First-principles data

rhombohedral K₄CdSb₂ in R-3m / PBE0@PBE / calculated VBM–CBM gap: 1.96 eV